Computed values

- Fe/α-quartz SiO2(0001) (single adatom, bare siloxane-terminated surface): transition-state theory on PBEsol (remark: the same calculation in r2SCAN+rVV10 missed its lab check on barriers; the prefactor is assumed, and may be tenfold off; only a scale, as the barrier is under 3 kT) hopping rate per path in the second easiest direction at 250 °C 8.1e+11 s⁻¹, hopping rate per path in the second easiest direction at 400 °C 1.9e+12 s⁻¹
- alpha-Al2O3, yttrium–zinc defect pair (Y_{Al}–Zn_{Al}), charge 0, spin 1/2, about C1 symmetry, nucleus: O with 2 Al at 1.83 to 1.90 Å, 1 Zn at 2.05 Å and 1 Y at 2.10 Å, 2.3 Å from the atom with the most spin: r2SCAN on HSE06 geometries (remark: in a test radical the isotropic part was over 25% off the all-electron value) ¹⁷O hyperfine coupling (A_xx + A_yy + A_zz)/3 -48.7 MHz, axial component of the ¹⁷O hyperfine tensor, (A∥ − A_iso)/2 -31.0 MHz
- K_Ca–V_O co-doped perovskite CaTiO3 (2 K_Ca and 1 V_O in 8 formula units), lowest arrangement found, stress-free, space group Pm, pseudocubic axes a ≤ b ≤ c: LDA (remark: the same calculation in r2SCAN+rVV10 missed its lab check; the perovskite cell's tilts and polarity may come from its cation order; the cell is polar, so this may be a frozen ferroelectric's response) wavenumber of the soft transverse optical phonon polarised along a 90 cm⁻¹, soft phonon frequency for polarization along b 98 cm⁻¹, soft phonon frequency for polarization along c 71 cm⁻¹, soft-mode share of the a-axis lattice permittivity 0.18, relative contribution of the soft mode to the lattice dielectric constant along b 0.15, relative contribution of the soft mode to the lattice dielectric constant along c 0.39
- zinc-blende AlAs [F-43m], Ti on Al's site, in its lowest form at each charge: HSE (remark: not checked against measurements) (0/+) donor level above the valence band 0.65 eV, pressure coefficient of the (+1/0) transition level relative to the valence band maximum 16 meV/GPa, linear pressure coefficient of E_CBM − ε(+1/0) -38 meV/GPa
- Sn(NMe2)4 adsorbed on Si(100)-(2×1), with one F on each dimer atom, coverage 0.85 per nm², reacted: split into SnC6H18N3F (with F from the surface, unbound) and C2H6N (on Si), 1 Sn-N bond opened: HSE06-D3//r2SCAN+rVV10 (remark: not checked against measurements; other products may be lower) adsorption energy of the reacted state relative to the gas-phase molecule (negative if exothermic) -1.35 eV
- 4H-SiC [#186], gallium–silicon defect pair (Ga_{Si}–Si_{C}), 4H polytype, charge 0, spin 1/2, on the hexagonal site of Si and the quasi-cubic site of C, about Cs symmetry, nucleus: Si with 3 C at 1.87 to 1.88 Å and 1 Si at 2.15 Å, 2.15 Å from the atom with the most spin, mean of 2 alike: DD-PBE0 on HSE06 geometries spin density integrated over the atom's Voronoi cell 0.022 electrons
- β-Ga2O3 [C2/m], S on O's site next to Zn on Ga's site, charge +1, on the O site with 3 Ga at 1.84 to 1.94 Å and the Ga site with 6 O at 1.94 to 2.07 Å, atom: Zn with 5 O at 1.96 to 2.14 Å and 1 S at 2.65 Å, part of the defect: r2SCAN ΔSCF (remark: such values missed their lab check, which had only other elements) Zn 2p core-level shift with respect to Zn_Ga in the -1 charge state 1.13 eV, initial-state contribution to the Zn 2p core-level shift relative to substitutional Zn on the Ga site in charge state -1 1.53 eV, core-hole screening contribution to the Zn 2p binding-energy shift with respect to substitutional Zn_Ga with charge -1 -0.40 eV
- monoclinic ZrO2 [P21/c], Ge on Zr's site next to Ti on Zr's site, charge -2, atom: O with 1 Ti at 1.85 Å, 1 Ge at 2.02 Å and 1 Zr at 2.18 Å, 1.9 Å from the defect: HSE06 ΔSCF on r2SCAN geometries (remark: such values missed their lab check) O 1s core-level shift relative to the same site in the perfect crystal -0.37 eV, O 1s binding energy minus its site-averaged value in the defect-free lattice -0.62 eV
- monoclinic HfO2 [P21/c], Mg on Hf's site next to W on Hf's site, charge -1, spin 1/2, about C1 symmetry, nucleus: O with 3 Hf at 2.15 to 2.26 Å and 1 W at 2.17 Å, 2.17 Å from the atom with the most spin: HSE ¹⁷O hyperfine coupling (A_xx + A_yy + A_zz)/3 -2.18 MHz, axial component of the ¹⁷O hyperfine tensor, (A∥ − A_iso)/2 -4.53 MHz, ¹⁷O NQCC -2.11 MHz, η_EFG 0.14, spin density integrated over the atom's Voronoi cell 0.037 electrons, p-projected spin magnetization within the atom's PAW sphere 0.011 electrons
- glassy HfSiO4, reaction Hf-O + CH3OH → Hf-OCH3 + H-O of one molecule with one Hf-O bond, at one 2.11 Å bond picked as typical, with the attacked Hf bonded to 6 O, and the leaving O to 1 Si and 2 Hf at angles of 92° and 135° to the bond: r2SCAN+rVV10 (remark: not checked against measurements; a learned potential made the glass; the search is unsure in glasses with a metal) pre-reaction complex (PRC) formation energy from the free gas molecule and the empty glass host 0.25 eV
- anatase TiO2 [#141], titanium monovacancy, net spin 0 μB at charge -2 and 1 μB at charge -3, in a metastable form at charge -2: HISS (remark: one charge is never the lowest (negative U); a lower electronic state was found; such values missed their lab check) structural relaxation energy of the q = -2 state from the atomic positions of the q = -3 state 3.12 eV
- amorphous CaMgSi2O6, reaction Ca-O + NH3 → Ca-NH2 + H-O of one molecule with one Ca-O bond, at one 2.44 Å bond picked as typical, with the attacked Ca bonded to 5 O, and the leaving O to 1 Si, 1 Mg and 2 Ca at angles of 90°, 95° and 123° to the bond: r2SCAN+rVV10 (remark: a learned potential made the glass; other bonds change too; a higher saddle may lie on the way) ZPE(TS) − ZPE(free gas) − ZPE(empty glass) 0.01 eV
- a-In-Zn-O (cation ratio In:Zn = 2:1), In atom (bonded to 5 O; to 6 O without the defect; 2.35 Å from the defect) at an O vacancy (charge +2; the missing O was bonded to 4 In; nearest metals In at 2.3 Å, In at 2.4 Å, In at 2.5 Å, In at 2.8 Å and Zn at 3.4 Å): HSE06 on r2SCAN geometries (remark: such values missed their lab check, which had only other elements; a learned potential made the glass) ¹¹⁵In C_Q -218 MHz
- reaction HCOOH* → HCO* + OH* on Ru(0001) precovered with 1.9 (MeCp) per nm², 1.59 nm² cell: harmonic transition-state theory on optB88-vdW//rev-vdW-DF2 (remark: the same calculation in rev-vdW-DF2 missed its lab check on clean surfaces' barriers; any barrier to entering the layer is left out) decadic logarithm of the reactive sticking coefficient at 300 °C in the absence of blocking by the layer -0.1
- reaction Ta((CH3)3CN)(HN(CH3)2)(N(CH3)2)N* → Ta((CH3)3CN)(N(CH3)2)N* + HN(CH3)2* on N-terminated ε-TaN(10-11): harmonic transition-state theory on RPBE//rev-vdW-DF2 lg(k_fwd/s⁻¹) at 200 °C 11.9, lg(k_fwd/s⁻¹) at 300 °C 12.5, lg(k_fwd/s⁻¹) at 400 °C 13.0, 300 °C reverse rate constant per site at unit coverages, log10(k/s⁻¹) 6.0
- RuAl(110)/Pca2_1-Hf0.5Zr0.5O2(001)/RuAl(110) heterostructure under short-circuit boundary conditions, 8 cation planes thick, ordered alloy, CsCl-type RuAl strained to fit the film, abrupt single-domain model, polarization counted from cubic fluorite, with 1/2 H added for each outermost cation at its top interface, polarized away from the top interface: LDA on r2SCAN+rVV10 geometries (remark: not checked against measurements) out-of-plane electric field E_z inside the film (negative if antiparallel to P) 1.1 MV/cm
- C on O's site with added H near the interface of amorphous Al2O3 on amorphous InGaZnO4, 2.8 Å into the amorphous InGaZnO4 from interface 1: HSE (remark: one site in one model; includes a wider rearrangement of the stack; an unsure charge correction; the passivant doesn't stay bonded at the defect; its depth differs with its charge; not checked against measurements) E_B, positive when bound, relative to interstitial H 4.7 Å deep in amorphous InGaZnO4, E_F = E_VBM of amorphous InGaZnO4 -0.56 eV, E_B, positive when bound, relative to interstitial H 4.7 Å deep in amorphous InGaZnO4, E_F at the centre of the amorphous InGaZnO4 gap -0.56 eV, binding energy relative to interstitial H 4.7 Å into amorphous InGaZnO4, bound positive, Fermi level at the amorphous InGaZnO4 conduction band edge -0.56 eV
- third TS in the aqueous-phase acid hydrolysis of the Si-O bond of SiF3-OSi(OH)3 (a cluster model of SiO2) with H3O⁺, 4 further explicit waters, etchant at 1 mol/L, associative path; at this point: H transfer: B3LYP-D4/C-PCM Si–O(leaving group) distance 1.835 Å, imag. freq. (abs. value) 420 cm⁻¹
- amorphous In-Zn oxide (In:Zn = 1:5), O atom (neighbours Zn at 1.93 Å (which has 4 O), Zn at 2.00 Å (4 O), In at 2.10 Å (5 O), Zn at 2.16 Å (5 O); 2.53 Å from the defect) at an O vacancy (charge +2; the missing O was bonded to 3 In and 2 Zn; nearest metals In at 2.5 Å, In at 2.5 Å, Zn at 2.5 Å, In at 2.6 Å and Zn at 2.7 Å), 1 eV broadening, energy scale calibrated to ZnO's measured peak: r2SCAN with half a core hole (remark: such values missed their lab check; a learned potential made the glass) photon energy at which the O K-edge absorption cross section first reaches 0.25 Mb 531.37 eV, intensity-weighted mean energy of the O K-edge absorption (528–548 eV) 538.48 eV, X-ray absorption peak energy E_p (O K edge, 1st of 2 peaks) 536.8 eV, O K-edge absorption peak energy (2nd of 2 peaks) 545.6 eV
- a-In-Zn-O (cation ratio In:Zn = 1:1), O atom (bonded to 1 In and 3 Zn; 2.72 Å from the defect) at an O vacancy holding one H (charge +1; as H on metal; the missing O was bonded to 3 In; nearest metals In at 1.9 Å, In at 2.3 Å, In at 2.6 Å, Zn at 3.3 Å and Zn at 3.3 Å): r²SCAN (remark: such values missed their lab check; a learned potential made the glass; includes a lasting rearrangement of the glass) ¹⁷O NMR quadrupolar coupling parameter C_Q 1.18 MHz, quadrupolar asymmetry 0.66
- gas-phase dissociative ionization e⁻ + CrO2(NMe2)2 → CrO2(NMe2) + NMe2⁺ (rearranged) + 2 e⁻: r2SCAN-D4//ωB97X-D3(BJ) (remark: not checked against measurements; the double hybrid and the other functionals disagree) thermochemical threshold E_th(0 K) 8.56 eV
- wurtzite GaN, aluminum–nitrogen defect pair (Al_{Ga}–N_{i}), charge +1, Cs symmetry, local vibrational mode: the 2nd highest of 6, mainly a stretch of N-Al: r²SCAN (remark: may lie within the host's longitudinal optical band) harmonic wavenumber ν̃ 772 cm⁻¹, harmonic wavenumber after ¹⁴N → ¹⁵N isotope substitution at an N site 1.85 Å from the defect Al atom 765 cm⁻¹
- a-In-Ga-O (cation ratio In:Ga = 1:1), O atom (bonded to 4 In; 3.70 Å from the defect) at an O vacancy (charge +2; the missing O was bonded to 3 In and 1 Ga; nearest metals In at 2.4 Å, In at 2.4 Å, Ga at 2.5 Å, In at 2.6 Å and Ga at 3.1 Å): LAK on r2SCAN geometries (remark: such values missed their lab check; a learned potential made the glass; includes a lasting rearrangement of the glass) ¹⁷O NMR quadrupolar coupling parameter C_Q -0.79 MHz
- gas-phase dissociation WCl4(OiPr)2⁺ → WCl3(OiPr)2 + Cl⁺: ωB97M-V//ωB97X-D3(BJ) (remark: not checked against measurements; the ion is at best metastable) D(0 K) 6.18 eV
- amorphous 3:1:1 indium-gallium-zinc oxide, O atom (bonded to 3 In and 1 Zn; 3.71 Å from the defect) at interstitial H (charge +1; as a hydroxyl; nearest metals Ga at 2.4 Å, In at 2.6 Å, In at 2.7 Å, Zn at 2.8 Å and In at 3.0 Å): LAK on r2SCAN geometries (remark: such values missed their lab check; a learned potential made the glass) ¹⁷O NMR quadrupolar coupling parameter C_Q 2.49 MHz
- interstitial O atom in the vicinity of the a-Al2O3/a-InGa3Zn2O8 interface, 3.6 Å into the amorphous Al2O3 from interface 1, bonded to 1 Al + 1 O at charge +1, bonded to 4 Al at charge -2: TASK (remark: one site in one model; the same calculation in HSE06 missed its lab check) effective Hubbard correlation energy U of the defect at charge 0 1.21 eV, effective Hubbard correlation energy U of the defect at charge -1 0.31 eV
- indium gallium zinc oxide InGaZnO4, primary O recoil, layered, Ga/Zn-ordered structure, axes b < a < c, bonded to 3 In and 1 Zn, 182-atom cell at 0 K, kicked about 3° off [100], 60° from pointing at a bonded neighbour, on a line that passes 0.9 Å from the In atom 3.9 Å ahead, one trajectory after a recoil of 14.3 eV: r²SCAN (remark: not checked against measurements; may depend on the k-points and the cell's size) stored defect energy after relaxation 6.14 eV
- a-In-Ga-O (cation ratio In:Ga = 1:5), Ga atom (bonded to 4 O at 1.85 to 1.88 Å) (the higher in coupling of 2 such), defect-free, quenched sample 5: HSE06 on r2SCAN geometries (remark: such values missed their lab check; a learned potential made the glass) gallium-71 quadrupolar coupling C_Q 13.0 MHz
- Co-for-Ti substitution at the (131) twin boundary of C54-TiSi2, 1.37 solute atoms per nm², with a the shortest axis and c the longest: RPBE (remark: not checked against measurements) energy of segregation from the same kind of site in bulk TiSi2 to the most stable site (negative if bound) -0.68 eV
- SiI3* → SiI2* + I* on the Ni-terminated δ-Ni2Si(100) surface (b < a < c setting) with 13.4 Si/nm² preadsorbed, 1.05 nm² cell: rev-vdW-DF2 (remark: not checked against measurements; the surface itself rearranges) reaction energy for separately adsorbed reactants and products -0.52 eV
- beta-Si3N4 [P63/m], Cd on Si's site, charge -1, spin 1/2, about Cs symmetry, nucleus: N with 2 Si at 1.73 Å and 1 Cd at 2.14 Å, with the most spin: PBEsol on HSE06 geometries isotropic ¹⁴N hfcc 15.5 MHz, dipolar hyperfine coupling T of ¹⁴N (A∥ = A_iso + 2T) 27.1 MHz, e²Qq/h (¹⁴N) 3.19 MHz, spin density integrated over the atom's Voronoi cell 0.561 electrons
- HfZrO4 [Pc], S on O's site, polar orthorhombic phase, Hf and Zr in alternate (001) planes, charge +1, spin 1/2, on the O site with 2 Hf and 1 Zr at a mean 2.11 Å, about C1 symmetry, nucleus: S with 2 Hf at 2.37 to 2.47 Å, 1 Zr at 2.50 Å and 2 O at 2.60 to 2.65 Å, part of the defect and with the most spin: HSE (remark: this charge is never the stable one; the isotropic part lacks core polarization) isotropic component of the sulfur-33 hyperfine interaction 27.0 MHz, ³³S axial hyperfine coupling constant b (where A∥ = a + 2b) 69.8 MHz